1. As2Se3 [Pnma]: r²SCAN+D4 density 5.10 g/cm³, energy above the lowest-energy combination of other phases 37 meV atom⁻¹ [observed: As2Se3 (amorphous, glass): density 4.64 g/cm³]